Computed values

Crystal & Symmetry & Case & Theory & Remark & Result \\
\hline
α-aluminum oxide & - & C-on-O substitution (CO), charge -1, spin 1/2, about C2 symmetry, nucleus: O with 4 Al at 1.86 to 1.94 Å, 2.9 Å from the atom with the most spin, mean of 2 alike & r²SCAN on HSE06 geometries & - & quadrupole coupling eQVzz/h of ¹⁷O 2.12 MHz; net spin on the atom (in its Voronoi cell) 0.017 electrons \\
α-quartz silica & P3$_2$21 & C–Cu defect pair (C$_\text{Si}$–Cu$_\text{i}$), charge +2, spin 1/2, about C1 symmetry, nucleus: O with 2 Si at 1.67 to 1.68 Å and 1 Cu at 1.94 Å, 1.94 Å from the atom with the most spin & r²SCAN on HSE06 geometries & - & quadrupole coupling eQVzz/h of ¹⁷O 4.99 MHz; net spin on the atom (in its Voronoi cell) 0.025 electrons \\
baddeleyite-type hafnia & - & Co-on-Hf substitution (CoHf), charge -2, spin 3/2, about C1 symmetry, nucleus: O with 2 Hf at 1.97 to 2.06 Å and 1 Co at 2.06 Å, 2.06 Å from the atom with the most spin & r²SCAN on HSE06 geometries & - & quadrupole coupling eQVzz/h of ¹⁷O 0.59 MHz; net spin on the atom (in its Voronoi cell) 0.051 electrons \\
monoclinic ZrO2 & P21/c & La on Zr's site, charge +1, spin 1, about C1 symmetry, nucleus: O with 3 Zr at 2.09 to 2.28 Å and 1 O at 2.29 Å, 2.29 Å from the atom with the most spin & r²SCAN on HSE06 geometries & a lower, rearranged state exists & quadrupole coupling eQVzz/h of ¹⁷O -6.78 MHz; net spin on the atom (in its Voronoi cell) 0.418 electrons \\
monoclinic InGaZnO$_4$ (IGZO) & P2/m & Hf–O defect pair (Hf$_\text{In}$–O$_\text{i}$), Ga and Zn ordered in rows, charge +2, spin 1/2, on the In site with 6 O at a mean 2.19 Å, about Cs symmetry, nucleus: O with 1 O at 1.32 Å, 1 Ga at 2.22 Å and 1 Hf at 2.30 Å, part of the defect and with the most spin & HSE06 & the sign means little, as η is near 1 & quadrupole coupling eQVzz/h of ¹⁷O 13.4 MHz; field-gradient asymmetry η 0.94 \\
anatase TiO2 & I41/amd & N on O's site, charge 0, spin 1/2, about C2v symmetry, nucleus: O with 3 Ti at 1.93 to 1.99 Å, 2.75 Å from the atom with the most spin, mean of 4 alike & r²SCAN on HSE06 geometries & this charge is never the stable one & quadrupole coupling eQVzz/h of ¹⁷O -0.80 MHz; net spin on the atom (in its Voronoi cell) 0.039 electrons \\
HfZrO4 & Pc & La on Zr's site, polar orthorhombic phase, Hf and Zr in alternate (001) planes, charge +1, spin 1, about C1 symmetry, nucleus: O with 1 O at 2.08 Å, 2 Hf at 2.20 to 2.31 Å and 2 Zr at 2.22 to 2.27 Å, 6.4 Å from the atom with the most spin & r²SCAN on HSE06 geometries & a lower, rearranged state exists; the defect's images may have set the spin's place & quadrupole coupling eQVzz/h of ¹⁷O -5.87 MHz; net spin on the atom (in its Voronoi cell) 0.376 electrons \\